Calculated properties

At the B3LYP level, Ge2S3Se (P3m1, No. 156) (remark: doubtful: the run may have ended in a false, metastable or unconverged electronic or spin state) shows a calculated electronic band gap of 0.0 eV.
According to PBE+U, Ag4CrO4 (Cmcm, No. 63) has a max. atomic spin moment ms of 1.950 μ_B.
At the PBE level, Cs2FeCdC6N6 (Fm-3m, No. 225) shows a V/N of 20 Å³/atom.
According to HSE06, CrVO4-type FePO4 (spins alternating (001) planes) has a magnetization M of 0.0 μB per atom.